{"compound": "α-cristobalite SiO2", "space_group": "P41212", "system": "(001) surface, 10.6 Å film", "method": "PBE", "surface energy [J/m2]": 1.9, "measured": "SiO2 (amorphous): mean surface energy 0.259 J/m² (296 K, heat of solution)"}
{"compound": "α-GeTe", "space_group": "R3m", "system": "(11-20) surface, 6.2 Å film", "method": "PBEsol", "surface energy [J/m2]": 0.5}
{"compound": "orthorhombic Cd2HgSSe2", "space_group": "Imm2", "system": "(100) face, 4.3 Å film", "method": "PET-OMAD-S (machine-learned potential)", "surface energy [J/m2]": 0.3}
{"compound": "InScS3", "space_group": "P63/mmc", "system": "(10-10) surface, 3.6 Å film", "method": "rev-vdW-DF2", "remark": "doubtful: it includes the strain energy of another functional's geometry", "surface energy [J/m2]": 0.5}
{"compound": "tetragonal RuCuAl4", "space_group": "I422", "system": "(100) face, 11.9 Å film", "method": "PBEsol", "surface energy [J/m2]": 1.8}
{"compound": "VNiP", "space_group": "F-43m", "system": "(110) surface, 7.6 Å film", "method": "PBEsol", "surface energy [J/m2]": 1.6}
{"compound": "rhombohedral AgHF2", "space_group": "R-3m", "system": "(11-20) face, 3.7 Å film", "method": "PBEsol", "surface energy [J/m2]": 0.2}
{"compound": "YNbO4", "space_group": "P2/c", "system": "(001) surface, 5.3 Å film", "method": "r2SCAN", "surface energy [J/m2]": 1.0}
{"compound": "rhombohedral In4AlP3Sb2", "space_group": "R3m", "system": "(11-20) face, 6.4 Å film", "method": "PBEsol", "surface energy [J/m2]": 0.6}
{"compound": "rhombohedral NaLaOSe", "space_group": "R3m", "system": "(11-20) face, 4.0 Å film", "method": "r2SCAN", "remark": "doubtful: it includes the strain energy of another functional's geometry", "surface energy [J/m2]": 0.4}
{"compound": "zinc-blende TaC", "system": "(110) face, 5.1 Å film", "method": "rev-vdW-DF2", "remark": "doubtful: it includes the strain energy of another functional's geometry", "surface energy [J/m2]": 2.5, "measured": "TaC (phase not stated): mean surface energy 1.29 J/m² (1373 K)"}
{"compound": "trigonal NbWMo", "space_group": "P3m1", "system": "(11-20) face, 11.2 Å film", "method": "PBEsol", "surface energy [J/m2]": 3.1}